DFT results

We ran HISS on the Ti₇Rh(100) surface [Immm] (film thickness 7.7 Å) and found that its density of states within about 0.2 eV of the Fermi energy is 0.588 states/eV per atom.

We ran PBEsol on the NbSe₄(100) surface [P4/mcc] (film thickness 17.6 Å) and found that its density of states within about 0.2 eV of the Fermi energy is 0.318 states/eV per atom.

When the Mn₃Ga₄(101̄1) surface [R3̄m] (film thickness 3.5 Å) is calculated with HSE06 (remark: doubtful), the density of states within about 0.2 eV of the Fermi energy is 0.327 states/eV per atom and the spin polarization P close to the Fermi level is 19.89 %.

We ran r2SCAN on the Ca₂In₂Bi₃(110) surface [C2/m] (film thickness 8.7 Å) and found that its density of states within about 0.2 eV of the Fermi energy is 0.546 states/eV per atom.

When the CoNi₂Zn(101̄0) surface [R3̄m] (film thickness 5.8 Å) is calculated with HSE06, the density of states within about 0.2 eV of the Fermi energy is 0.318 states/eV per atom, the spin polarization P close to the Fermi level is -13.70 % and the highest spin magnetic moment among all atomic sites is 2.270 Bohr magnetons.

When the Pd₂Ni₃(101̄1) surface [R3̄m] (film thickness 4.5 Å) is calculated with PBEsol, the density of states within about 0.2 eV of the Fermi energy is 1.900 states/eV per atom, the spin polarization P close to the Fermi level is -62.34 % and the highest spin magnetic moment among all atomic sites is 0.836 Bohr magnetons.

When the (10-10) surface of Y3PtAl3Si2 [P-62m] (17.8 Å film) is calculated with HSE06, the density of states within about 0.2 eV of the Fermi energy is 0.247 states/eV per atom.

When the (110) surface of Ag7Al3 [Pmm2] (7.1 Å film) is calculated with LDA (remark: doubtful), the density of states within about 0.2 eV of the Fermi energy is 0.410 states/eV per atom.

When CoNiInSb [P2₁] is calculated with PBEsol, the density of states within about 0.2 eV of the Fermi energy is 0.603 states/eV per atom.

When the Y₂GaSi₂(100) surface [Immm] (film thickness 4.0 Å) is calculated with HSE06, the density of states within about 0.2 eV of the Fermi energy is 0.483 states/eV per atom.

We ran PBEsol on PdAgZnIn [F-43m] and found that its density of states within about 0.2 eV of the Fermi energy is 0.280 states/eV per atom, its ⟨v_F⟩ is 12.44 10⁵ m/s, its Hill-averaged shear modulus G_H is 20.93 GPa, its aggregate Young's modulus Y (VRH) is 59.51 GPa, its elastic stiffness constant C11 is 132.2 GPa and its elastic stiffness constant C12 is 123.0 GPa.

When the Ti₄InBiN₂(112̄0) surface [P6̄m2] (film thickness 8.0 Å) is calculated with r²SCAN+SOC, the density of states within about 0.2 eV of the Fermi energy is 0.618 states/eV per atom.

When B19 MoRh is calculated with HSE03, the density of states within about 0.2 eV of the Fermi energy is 0.672 states/eV per atom and the ⟨v_F⟩ is 6.062 10⁵ m/s.

We ran LDA on the SnAu(110) surface [Pm3̄m] (film thickness 12.3 Å) and found that its density of states within about 0.2 eV of the Fermi energy is 0.427 states/eV per atom.

We ran PBEsol on the (101) surface of Ti2Ag [I4/mmm] (14.1 Å film) and found that its density of states within about 0.2 eV of the Fermi energy is 1.015 states/eV per atom.

When the Ti₃CoS₆(112̄0) surface [R3̄] (film thickness 11.5 Å) is calculated with LDA, the density of states within about 0.2 eV of the Fermi energy is 0.527 states/eV per atom.

We ran HSE06 on the ZrPdIn₂(110) surface [Cmcm] (film thickness 8.1 Å) and found that its density of states within about 0.2 eV of the Fermi energy is 0.389 states/eV per atom.

We ran r2SCAN on the (10-10) surface of PdSn [P63/mmc] (10.6 Å film) and found that its density of states within about 0.2 eV of the Fermi energy is 0.475 states/eV per atom.

We ran HSE06 on the Rb₂TcBr₂I₄(001) surface [C2/m] (film thickness 6.3 Å) and found that its density of states within about 0.2 eV of the Fermi energy is 0.512 states/eV per atom.

When the (110) surface of CeSb [Fm-3m] (11.1 Å film) is calculated with PBEsol, the density of states within about 0.2 eV of the Fermi energy is 4.487 states/eV per atom, the spin polarization P close to the Fermi level is 88.56 % and the highest spin magnetic moment among all atomic sites is 0.915 Bohr magnetons.

We ran rev-vdW-DF2 on a (101̄0) slab of Ca₂MgRh₃ (approximately 10 Å thick, indexed in the unit cell of the ordered structure) and found that its density of states within about 0.2 eV of the Fermi energy is 0.829 states/eV per atom.

We ran HISS on the Sc₂ZrO(112̄0) surface [P6₃/mmc] (film thickness 7.9 Å) and found that its density of states within about 0.2 eV of the Fermi energy is 0.684 states/eV per atom.

We ran optPBE-vdW on the Hf₂NbVN₄(010) surface [Cm] (film thickness 7.8 Å) and found that its density of states within about 0.2 eV of the Fermi energy is 0.434 states/eV per atom.

When the Cu₂Zn₃(100) surface [Fdd2] (film thickness 4.3 Å) is calculated with BEEF-vdW (remark: doubtful), the density of states within about 0.2 eV of the Fermi energy is 0.319 states/eV per atom.

When the MnAlB(010) surface [C2/m] (film thickness 5.8 Å) is calculated with r²SCAN+rVV10, the density of states within about 0.2 eV of the Fermi energy is 0.299 states/eV per atom, the spin polarization P close to the Fermi level is -67.65 % and the highest spin magnetic moment among all atomic sites is 3.050 Bohr magnetons.

We ran WC on the MoCo₃(100) surface [Pmmn] (film thickness 8.0 Å) and found that its density of states within about 0.2 eV of the Fermi energy is 1.195 states/eV per atom, its spin polarization P close to the Fermi level is -31.10 % and its highest spin magnetic moment among all atomic sites is 1.030 Bohr magnetons.

When a (112̄0) slab of BaAg₂Al (approximately 11 Å thick, indexed in the ordered unit cell, with Au on the outermost Ag sites) is calculated with BEEF-vdW, the density of states within about 0.2 eV of the Fermi energy is 0.741 states/eV per atom.

We ran MS-PBEl on the Pt₂PdGe₄(112̄0) surface [R3̄m] (film thickness 6.0 Å) and found that its density of states within about 0.2 eV of the Fermi energy is 0.466 states/eV per atom.

We ran WC on the TiAl₆(100) surface [C2/m] (film thickness 14.2 Å) and found that its density of states within about 0.2 eV of the Fermi energy is 0.565 states/eV per atom.

When a (010) film of Mg2Zn3Al2 (about 10 Å thick (on the ordered crystal's own axes), with Ag for the outermost Mg) is calculated with PBEsol (remark: doubtful), the density of states within about 0.2 eV of the Fermi energy is 0.415 states/eV per atom.

When the Ir₅Rh₄(100) surface [I4/mmm] (film thickness 12.1 Å) is calculated with PBEsol, the density of states within about 0.2 eV of the Fermi energy is 1.239 states/eV per atom.

When the In₅P₄As(112̄0) surface [R3̄m] (film thickness 7.7 Å) is calculated with HSE06 (remark: doubtful), the density of states within about 0.2 eV of the Fermi energy is 0.222 states/eV per atom.